Calculated properties

- BeCe2Ni3Si4 in P-4m2: DFT (r2SCAN) imaginary part of the interband dielectric function at 0.5 eV 39, imaginary part of the interband dielectric function at 0.75 eV 31, imaginary part of the interband dielectric function at 1 eV 38, imaginary part of the interband dielectric function at 1.25 eV 39, imaginary part of the interband dielectric function at 1.5 eV 26, imaginary part of the interband dielectric function at 2 eV 16
- Nb2Ru5Si in Pbam: DFT (r2SCAN) imaginary part of the interband dielectric function at 3 eV 36, imaginary part of the interband dielectric function at 5 eV 14